Calculated properties

formula	method	remark	result
I4/mmm In(101) on P6/mmm ThIr5(10-10), fit 3	r²SCAN+rVV10	-	work of separation 2.66 J/m²; shortest distance across 2.67 Å; contact potential -1.62 eV
I4/mmm In(101) on P6/mmm YbSi2(11-21)	r²SCAN+rVV10	-	work of separation 1.09 J/m²; shortest distance across 2.72 Å
film of Pm$\bar{3}$m MgAu(100) on C2/m MgMoO$_{4}$(110)	r²SCAN+rVV10	this method failed a lab check: work of separation	work of separation 1.19 J/m²
film of Im$\bar{3}$m Na(110) on P2$_{1}$/c Pd$_{7}$Se$_{2}$(10$\bar{1}$)	r²SCAN+rVV10	-	work of separation 1.73 J/m²; shortest distance across 2.70 Å; contact potential -2.14 eV